First-principles data

formula & symmetry & functional & result \\
\hline
RbAc$_{2}$NpO$_{6}$(O$_{2}$) & P2/m, no. 10 & DFT-r2SCAN & d$_{NN}$(O–O) 1.50 angstrom; first-neighbor distance r(Np–O) 2.04 angstrom; first-neighbor distance r(Ac–O) 2.49 angstrom; first-neighbor distance r(Rb–O) 2.97 angstrom \\
KLiPuCl$_{5}$ & C2/c, no. 15 & r²SCAN+U & first-neighbor distance r(Li–Cl) 2.36 angstrom; first-neighbor distance r(Pu–Cl) 2.72 angstrom; first-neighbor distance r(K–Cl) 3.13 angstrom \\
FrAmBr6 & R-3m & r²SCAN+rVV10 & first-neighbor distance r(Am–Br) 2.70 angstrom; first-neighbor distance r(Fr–Br) 3.83 angstrom \\
LaFeSn & P4/nmm, no. 129 & DFT-r2SCAN & first-neighbor distance r(Fe–Sn) 2.75 angstrom; first-neighbor distance r(La–Fe) 3.16 angstrom \\
SrLa$_{2}$Mg$_{9}$ & R$\bar{3}$m, no. 166 & DFT-r2SCAN & d$_{NN}$(Mg–Mg) 3.08 angstrom; first-neighbor distance r(Sr–Mg) 3.59 angstrom; first-neighbor distance r(La–Mg) 3.60 angstrom \\
NaPbIn$_{2}$I$_{6}$ & R3, no. 146 & r²SCAN+rVV10 & first-neighbor distance r(In–I) 3.13 angstrom; first-neighbor distance r(Na–I) 3.18 angstrom; first-neighbor distance r(Pb–I) 3.20 angstrom \\
Rb2NiPdCl6 & Fm-3m & r²SCAN+U & first-neighbor distance r(Ni–Cl) 2.41 angstrom; first-neighbor distance r(Pd–Cl) 2.52 angstrom; first-neighbor distance r(Rb–Cl) 3.49 angstrom \\
C$_{10}$H$_{12}$As$_{2}$Cl$_{4}$O$_{2}$S$_{2}$ & P2$_{1}$/c, no. 14 & r²SCAN+rVV10 & first-neighbor distance r(C–H) 1.08 angstrom; first-neighbor distance r(C–O) 1.36 angstrom; d$_{NN}$(C–C) 1.39 angstrom; first-neighbor distance r(C–S) 1.84 angstrom; first-neighbor distance r(As–Cl) 2.22 angstrom \\